First-principles data

CaScCu2Ge2 (P-3m1) / r2SCAN / unit-cell parameter a 4.215 angstrom / lattice parameter c 7.113 angstrom / ρ 5.422 g/cc / mean distance to the closest neighbouring atom 2.620 angstrom
BaSrTe2 (P4/mmm) / r2SCAN / unit-cell parameter a 4.880 angstrom / lattice parameter c 6.901 angstrom / ρ 4.851 g/cc / mean distance to the closest neighbouring atom 3.450 angstrom
Cu3Al5 (C2/m), at 16 GPa / r2SCAN / unit-cell parameter a 10.97 angstrom / cell parameter along the b axis 2.666 angstrom / lattice parameter c 8.490 angstrom / ρ 5.411 g/cc / mean distance to the closest neighbouring atom 2.494 angstrom / min. Cu–1NN distance 2.492 angstrom
chalcopyrite ZnSnP2 (I-42d), -1% biaxial strain in the (001) plane / HSE06 / unit-cell parameter a 5.609 angstrom / lattice parameter c 11.45 angstrom / ρ 4.539 g/cc / mean distance to the closest neighbouring atom 2.417 angstrom / min. Sn–1NN distance 2.506 angstrom / distance from Sn to its farthest first-shell neighbor 2.506 angstrom [experimental value: unstrained ZnSnP2 (chalcopyrite, I-42d): a = 5.65, c = 11.3 Å (298 K), density 4.53 g/cm³ (from lattice constants)]